First-principles data

crystal	symmetry	theory	hole eff. mass (directional harmonic avg.) [m_0]
S12 W1 Y6	R-3	TASK	0.705